Q: What does HSE06 give for Ba₂SrIn₄O₉ (R32, #155) (remark: doubtful: it includes the strain energy of another functional's geometry)?
A: The energy of mixing ΔE_mix (reference states: Ba₃In₄O₉ and Sr₃In₄O₉, both in space group R32) is 14.02 meV atom⁻¹.